Simulation summary

HfK2Na2Te4 (space group C222) was studied in rev-vdW-DF2, where its E_form equals -0.90 eV/atom.